First-principles data

We ran optB88-vdW//r2SCAN+rVV10 on the reaction Ru(cymene)(chd) → C16H21Ru* + H* (by C-H scission; Ru(cymene)(chd) = (1,3-cyclohexadiene)(p-cymene)ruthenium) on pristine Pt(111) (1.07 nm² surface unit cell) (remark: r2SCAN+rVV10 missed its lab check on barriers; a higher saddle may lie on the way; crowded by its periodic images; its electronic state is in doubt; the adsorbed molecule has a nearly broken bond) and found that its E$_{a}$ from the adsorbed state is 1.08 eV. When the reaction Ru(EtCp)2 → Ru(EtCp)* + EtCp* (Ru(EtCp)2 = bis(ethylcyclopentadienyl)ruthenium) at a full inhibitor layer of butanethiol (bound by BuSH → C4H9S* + ½ H2; 6.1 per nm²) on bare W(110) (1.48 nm² cell) is calculated with optB88-vdW//r2SCAN+rVV10 (remark: not checked against measurements; from a constrained structure, not a true saddle; the inhibitors move aside, over an unknown barrier), the TS energy relative to separated reactants is 10.34 eV, the E$_{a}$ from the adsorbed state is 10.95 eV and the transition-state energy difference between the inhibited and uninhibited surfaces (inhibited − uninhibited, each at its best site) is 13.10 eV. We ran rev-vdW-DF2//r2SCAN+rVV10 on an inhibitor layer of (dimethylamino)trimethylsilane (bound by SiMe3(NMe2) → SiC5H14N* + ½ H2) on bare Ru(10-10) (0.92 nm² cell) (remark: r2SCAN+rVV10 missed its lab check on layers' densities and losses; its electronic state is in doubt) and found that its full-layer coverage, until sites run out or further molecules gain over 1.3 eV less than the first is 2.2 molecules per nm². We ran rev-vdW-DF2//r2SCAN+rVV10 on the reaction Co(CO)2* + H2 → Co(CO)(H2)* + CO (with the co-reactant's H-H bond parted) on amorphous Al$_{2}$O$_{3}$ (7.2 OH per nm²) after chemisorption of cyclopentadienylcobalt dicarbonyl as O-Co(CO)$_{2}$* at O-H* sites with release of CpH (1.11 nm² surface unit cell) (remark: not checked against measurements; one patch of a glass that a learned potential made; the slab has a lower form) and found that its overall energy change of reaction from isolated reactants to isolated products is 1.50 eV. We ran transition-state theory on rev-vdW-DF2//r2SCAN+rVV10 on the reaction Ru(tmm)(CO)3 → Ru(tmm)(CO)2* + CO (Ru(tmm)(CO)3 = tricarbonyl(trimethylenemethane)ruthenium) on Si(100)-(2×1):Cl with one Cl per dimer atom (lateral cell area 1.18 nm², under 10 Pa of gas) (remark: this method missed its lab check on sticking probabilities) and found that its Arrhenius activation energy of the reaction from the adsorbed state at 250 °C is 1.83 eV, its decadic logarithm of the rate coefficient in s⁻¹ for reaction out of the adsorbed state at 250 °C is -3.7, its log10 of the rate constant of the reverse reaction in s⁻¹ at 250 °C is 8.2 and its base-10 logarithm of the reactive sticking coefficient, 250 °C is -18.5. We ran rev-vdW-DF2//r2SCAN+rVV10 on the reaction RuO4 → RuO3* + O* on bare Cu(110) (1.08 nm² cell) (remark: not checked against measurements) and found that its E(adsorbed products) − E(separated reactants), with the surface annealed is -3.66 eV. We ran r2SCAN+rVV10 on the reaction O-[C3H9Si]* + GaMe3 → O-GaMe2* + [C3H9Si]Me (GaMe3 = trimethylgallium) at a full inhibitor layer of (dimethylamino)trimethylsilane (bound by SiMe3(NMe2) + H* → SiC3H9* + C2H7N; 2.5 per nm²), less one molecule per cell, on a-HfO$_{2}$ with a surface OH coverage of 6.7 per nm² (1.19 nm² surface unit cell) (remark: one patch of a glass that a learned potential made) and found that its Bader atomic charge of the O atom taking part in the reaction, at the transition state is -1.45 e, its Bader atomic charge of the Si atom taking part in the reaction, at the transition state is 2.92 e, its Bader atomic charge of the Ga atom taking part in the reaction, at the transition state is 1.46 e and its Bader atomic charge of the C atom taking part in the reaction, at the transition state is -0.67 e. When the reaction Mo(CO)6 → Mo(CO)5* + CO on alpha-cristobalite SiO$_{2}$(101) with 4.9 surface OCH$_{3}$ sites/nm² (lateral cell area 1.63 nm², under 10 Pa of gas) is calculated with transition-state theory on optB88-vdW//r2SCAN+rVV10 (remark: r2SCAN+rVV10 missed its lab check on sticking probabilities; a lower, reacted state exists), the log10 of net reaction events per site per second at 150 °C, disregarding competing reactions is -9.4, the log10 of net reaction events per site per second at 250 °C, disregarding competing reactions is -7.6, the log10 of net reaction events per site per second at 350 °C, disregarding competing reactions is -6.4 and the log10 of net reaction events per site per second at 450 °C, disregarding competing reactions is -5.6.